Computed values

crystal & space group & case & theory & remark & result \\
\hline
AlBNSb & P3m1, no. 156 & at 6 GPa & r²SCAN+rVV10 & - & density of states within about 0.4 eV of the Fermi level 0.142 states/eV per atom \\
TiZr3C3 & R3m & on the lattice of TiNb3C3 & PBEsol & - & density of states within about 0.2 eV of the Fermi level 0.289 states/eV per atom \\
AlBNP & C2/m, no. 12 & at 15 GPa & MN15-L & - & electron effective mass 0.45 electron masses \\
Ti$_3$TaCo$_4$Al$_4$ & Pmm2, no. 25 & +1% biaxial strain in (001), no Poisson relaxation & r2SCAN & - & mean distance to the nearest neighbour 2.632 Å; shortest distance from Ta to its first shell of neighbours 2.625 Å; longest distance from Ta to its first shell of neighbours 2.847 Å \\
Rb$_2$Pt$_3$S$_4$ & Fmmm, no. 69 & - & PBEsol & - & lowest optical phonon at the zone centre (negative if imaginary) 49.37 cm⁻¹; mean electronic relative permittivity 6.436; long-wavelength refractive index (mean over directions) 2.537 \\
Nb$_2$AuAl & I4/mmm, no. 139 & - & PET-MAD-S 1.6 (machine-learned potential) & - & formation energy -0.3 eV per atom \\
TiMnIr6 & P-6m2 & - & WC & - & magnetic moment 0.2 μB per atom \\
CH$_7$Ga$_3$O & P$\bar{1}$, no. 2 & -3.6% biaxial strain in (010), no Poisson relaxation & rVV10 & doubtful & hole mass (harmonic mean over directions) 0.906 m_e \\
CsCN & Pmmn, no. 59 & - & PBEsol & - & volume 30 Å³ per atom \\
CO$_2$ & Pnma, no. 62 & - & DD-RSH-CAM & - & theoretical smallest direct gap 12.44 eV \\
Sc$_3$Zn & Pm$\bar{3}$m, no. 221 & - & r2SCAN & - & lowest optical phonon at the zone centre (negative if imaginary) 132.2 cm⁻¹ \\
Pb4CdTe5 & Immm & - & GFN1-xTB (tight binding) & without LO-TO splitting & highest zone-center phonon 157 cm⁻¹ \\
SrScIr2Ga2 & P-3m1 & - & optB88-vdW & - & formation energy -0.8 eV per atom \\
BaSr3O8 & Fmmm & - & evGW0@PBEsol & - & theoretical band gap 5.2 eV \\
PtInSi & P4/nmm & +0.75% uniaxial strain along [110] & r2SCAN & - & mean transverse strain -0.303 % \\
C2As4O4Se3 & C2/c & - & HSE06+D3 & - & electron effective mass 1.67 electron masses \\
ordered Cd$_{0.2}$Hg$_{0.8}$Se$_{0.6}$S$_{0.2}$Te$_{0.2}$ & C222$_1$, no. 20 & -1% (010) biaxial strain & PBEsol & - & energy relative to the unstrained cell 0.770 meV/atom; mean in-plane stress, positive in tension -0.428 GPa \\
Ni$_3$C & P6$_3$22, no. 182 & +0.75% (10$\bar{1}$0) biaxial strain & PET-MAD-S 1.6 (machine-learned potential) & - & energy relative to the unstrained cell 0.914 meV/atom; mean in-plane stress, positive in tension 2.058 GPa \\
La$_2$ScAlO$_6$ & P$\bar{6}$m2, no. 187 & - & r2SCAN & - & volume 18 Å³ per atom \\
YCuS$_2$ & Pnma, no. 62 & - & PBEsol & - & energy relative to the C2/m structure 12.42 meV/atom \\
Zr2S & P63/mmc & at 2.5 GPa & GFN1-xTB (tight binding) & - & density of states within about 0.2 eV of the Fermi level 3.614 states/eV per atom \\
ordered Zr$_{0.75}$Ti$_{0.25}$As & P3m1, no. 156 & - & PET-OMAD-S (machine-learned potential) & - & lowest optical phonon at the zone centre (negative if imaginary) 96.92 cm⁻¹ \\
YSc3BN5 & Imm2 & - & MACE-MPA-0 (machine-learned potential) & without LO-TO splitting & highest zone-center phonon 642 cm⁻¹ \\
K$_2$CdGe & Cmcm, no. 63 & constrained to the K$_2$CdSn lattice & SevenNet-0 (machine-learned potential) & - & shear modulus (Hill average) 5.15 GPa; Young's modulus (Hill average) 12.62 GPa; Poisson's ratio (Hill average) 0.226; longitudinal speed of sound in a polycrystal 2.267 km/s; transverse speed of sound in a polycrystal 1.349 km/s; elastic Debye temperature 131.5 K \\